Computed values

TM predicts that triclinic MgGa5AlN2P5 (space group No. 1) (widely separated impurity pair) (remark: doubtful: it includes the strain energy of another functional's geometry) has an interaction energy of the pair (negative for attraction) of -1.116 eV.

r2SCAN meta-GGA predicts that ZrVSnSe6 (space group Cm) (remark: doubtful: it includes the strain energy of another functional's geometry) has an energy of formation of -0.88 eV per atom.

r2SCAN meta-GGA predicts that the (010) surface of ScNiGe (space group Pnma) (8.1 Å film) has a mean distance to the nearest neighbour of 2.469 Å, a distance between the film's outermost nuclei of 6.607 Å and a shortest distance between two atoms of 2.349 Å.

vdW-DF-C09 gives Ti incorporated on the vanadium sublattice in tetragonal HfV2WO10 (space group No. 75) (1 out of 4) (remark: doubtful: the run may have ended in a false, metastable or unconverged electronic or spin state) a net spin moment of the cell of 0.180 μB and a largest spin moment on one atom of 0.049 μB.